Formula  System  Method  Remark  Result
amorphous TiO2 with 4.1 OH per nm², carrying the product of O-H* + Ru(chd)(CO)3 → O-Ru(CO)3(chd·H)*  reaction Ru(CO)3(chd·H)* + H2 → Ru(CO)2(chd·H)(H2)* + CO, 1.46 nm² cell  r²SCAN+rVV10  not checked against measurements; one patch of a glass that a learned potential made  reaction energy before product desorption, relative to the separated reactants 0.87 eV; net reaction energy with reactants and products at infinite separation 1.04 eV; reaction energy for desorption of the gaseous product 0.17 eV
bare Mo(110)  reaction MoO2Cl2 → MoO2Cl* + Cl* at a full inhibitor layer of CF3C2H4SH (bound by CF3C2H4SH → C3H4SF3* + ½ H2; 5.9 per nm²), less one molecule per cell,, 1.54 nm² cell  r²SCAN+rVV10  not checked against measurements; the reference layer relaxed to a lower form; the top may be a constrained point on the way into the layer; the top of the way in, as none of the reaction's own was located  ETS relative to the separated reactants 0.07 eV
a-Ta2O5 with 4.7 OH nm⁻², bearing O-Ru(C5H5)(CO)2* from O-H* + CpRu(CO)2Et → O-Ru(C5H5)(CO)2* + C2H6  reaction Ru(C5H5)(CO)2* + H2 → RuH(C5H5)(CO)2* + H* (with that H on an atom that held the fragment, and then RuC7H6O2 leaves to the gas), 1.27 nm² cell, gas at 10 Pa  transition-state theory on r²SCAN+rVV10  not checked against measurements; one patch of a glass that a learned potential made; the slab has a lower form  log10(k_des/s⁻¹) of the gaseous product at 250 °C 9.8; log10 of the reaction probability per surface collision at 250 °C -13.9
amorphous SiO2 with 4.1 OH per 100 Å² of surface  reaction O-[C10H23Si]* + HfCl4 → O-HfCl3* + [C10H23Si]Cl at a full inhibitor layer of (dimethylamino)dimethyl(octyl)silane (bound by SiMe2(nOct)(NMe2) + H* → SiC10H23* + C2H7N; 2.8 per nm²), 1.45 nm² cell, gas at 10 Pa  transition-state theory on r²SCAN+rVV10  not checked against measurements; an unconfirmed saddle; one patch of a glass that a learned potential made; the slab has a lower form; with estimated vibrations  base-10 logarithm of the per-site net rate in s⁻¹ at 150 °C, assuming no competing reactions -19.8; base-10 logarithm of the per-site net rate in s⁻¹ at 250 °C, assuming no competing reactions -16.2; base-10 logarithm of the per-site net rate in s⁻¹ at 350 °C, assuming no competing reactions -13.7
amorphous HfO2 with 6.7 OH per nm²  reaction O-H* + Hf(NMe2)4 → O-Hf(NMe2)3* + HNMe2 (Hf(NMe2)4 = tetrakis(dimethylamido)hafnium) at a full inhibitor layer of phenylphosphonic acid (bound by PhPO3H2 + OH* → PC6H5O3* + H* + H2O; 3.3 per nm²), 1.19 nm² cell  optB88-vdW//r²SCAN+rVV10  not checked against measurements; a surface atom is drawn up, over an unknown barrier; one patch of a glass that a learned potential made  reaction energy before product desorption, relative to the separated reactants 0.56 eV; net reaction energy with reactants and products at infinite separation 0.11 eV
W (110), bare  H2 adsorbed on a full inhibitor layer of 1,3-dimethylimidazol-2-ylidene (bound by IMe → C5H7N2* + ½ H2; 3.4 per nm²), 1.48 nm² cell  r²SCAN+rVV10  this method missed its lab check on layers' densities and losses  adsorption energy for molecular (undissociated) adsorption, negative if favorable -0.04 eV
bare TaN(100), cubic phase, distorted  MoO2Cl2 adsorbed on a full inhibitor layer of pyridine (bound by pyridine → C5H4N* + ½ H2; 5.2 per nm²), 1.54 nm² cell  transition-state theory on optB88-vdW//r²SCAN+rVV10  not checked against measurements; the adsorbed precursor is ionized, so this holds only at about one per cell; the ideal slab's distortion is peculiar to this cell; the reference layer relaxed to a lower form; with estimated vibrations  kB T² d ln k_des/dT for molecular desorption at 400 °C 1.07 eV; log10[k_des,mol (s⁻¹)] at 250 °C 6.1; log10[k_des,mol (s⁻¹)] at 400 °C 8.4; log10[k_des,mol (s⁻¹)] at 550 °C 9.9
bare NiAl(110)  tetrakis(tert-butoxo)hafnium adsorbed, 0.92 nm² cell  r²SCAN+rVV10  not checked against measurements; crowded by its periodic images  adsorption energy for molecular (undissociated) adsorption, negative if favorable -1.99 eV
amorphous InGaZnO4 with 6.9 OH per 100 Å² of surface  reaction O-H* + Ru(tmm)(CO)3 → O-Ru(CO)3(tmm·H)* (Ru(tmm)(CO)3 = tricarbonyl(trimethylenemethane)ruthenium) at a full inhibitor layer of aniline (bound by aniline + OH* → C6H6N* + H2O; 4.3 per nm²), 1.16 nm² cell  rev-vdW-DF2//r²SCAN+rVV10  not checked against measurements; from a constrained structure, not a true saddle; one patch of a glass that a learned potential made; the slab has a lower form  ETS relative to the separated reactants 3.21 eV; activation barrier from the adsorbed state 3.67 eV; change in transition-state energy due to the inhibitor (inhibited − uninhibited, most favorable site on each) 2.82 eV
Cu (111), bare  H2 adsorbed on a full inhibitor layer of isopropanol (bound by iPrOH → C3H7O* + ½ H2; 3.4 per nm²), 1.48 nm² cell  r²SCAN+rVV10  -  dipole moment change per cell upon adsorption (positive end outward = positive) 0.00 e Å; Δφ on adsorption 0.00 eV; zero-point correction to the adsorption energy, ΔE_ZPE 0.07 eV; harmonic-limit adsorption entropy at 250 °C, 1 bar -84 J/(mol K)
bare TiN(100)  MoO2Cl2 adsorbed on a full inhibitor layer of methanesulfonic acid (bound by MeSO3H → CH3SO3* + ½ H2; 5.6 per nm²), 1.78 nm² cell  r²SCAN+rVV10  not checked against measurements; its electronic state is in doubt  adsorption energy for molecular (undissociated) adsorption, negative if favorable -0.45 eV
amorphous WO3 with an OH density of 4.1 nm⁻², as a model of native W oxide  tricarbonyl(trimethylenemethane)ruthenium adsorbed on a full inhibitor layer of 3-hexyne (bound by hexyne + H* → C6H11*; 2.7 per nm²), 1.46 nm² cell  optB88-vdW//r²SCAN+rVV10  not checked against measurements; one patch of a glass that a learned potential made  adsorption energy for molecular (undissociated) adsorption, negative if favorable -0.88 eV
hydroxylated rutile SnO2(110) surface, terminal OH density 4.7 nm⁻² and bridging OH density 4.7 nm⁻²  tricarbonyl(2,3-dimethylbutadiene)ruthenium adsorbed, 1.29 nm² cell  transition-state theory on optB88-vdW//r²SCAN+rVV10  not checked against measurements; sensitive to the slab's thickness  kB T² d ln k_des/dT for molecular desorption at 250 °C 0.67 eV; log10[k_des,mol (s⁻¹)] at 150 °C 9.6; log10[k_des,mol (s⁻¹)] at 250 °C 11.2; log10[k_des,mol (s⁻¹)] at 350 °C 12.2; log10[k_des,mol (s⁻¹)] at 450 °C 12.9
β-Si3N4(0001) with 6.0 OH and 6.0 NH per nm², carrying the product of O-H* + Mo(PhEt)2 → O-Mo(PhEt)(PhEt·H)*  H2 adsorbed, 1.50 nm² cell  r²SCAN+rVV10  the reference surface relaxed to a lower form; the slab has a lower form  nearest-neighbour distance from the molecule's H to surface O 2.59 angstrom; sum of the Bader net atomic charges over the adsorbed molecule 0.00 e
amorphous Al2O3 with 7.2 OH per 100 Å² of surface  reaction O-H* + MoO2(acac)2 → O-MoO2(acac)* + Hacac (MoO2(acac)2 = bis(acetylacetonato)dioxomolybdenum) at a full inhibitor layer of acetylacetone (enol) (bound by Hacac + OH* → C5H7O2* + H2O; 3.6 per nm²), less one molecule per cell,, 1.11 nm² cell, gas at 10 Pa  transition-state theory on HSE06-D3(BJ)//r²SCAN+rVV10  not checked against measurements; crowded by its periodic images; from a constrained structure, not a true saddle; one patch of a glass that a learned potential made; the inhibitors move aside, over an unknown barrier; the slab has a lower form; the top may be a constrained point on the way into the layer; with estimated vibrations  base-10 logarithm of the per-site net rate in s⁻¹ at 150 °C, assuming no competing reactions -6.2; base-10 logarithm of the per-site net rate in s⁻¹ at 250 °C, assuming no competing reactions -5.9; base-10 logarithm of the per-site net rate in s⁻¹ at 350 °C, assuming no competing reactions -5.7
bare C54-TiSi2(001)  reaction Hf(NMe2)4 → C8H23HfN4* + H* (by C-H scission; Hf(NMe2)4 = tetrakis(dimethylamido)hafnium) at a full inhibitor layer of butanethiol (bound by BuSH → C4H9S* + H*; 5.1 per nm²), less one molecule per cell,, 1.57 nm² cell, gas at 10 Pa  transition-state theory on rev-vdW-DF2//r²SCAN+rVV10  not checked against measurements; an unconfirmed saddle; the slab has a lower form; with estimated vibrations  log10 of the rate constant from the adsorbed state in s⁻¹ at 250 °C -12.6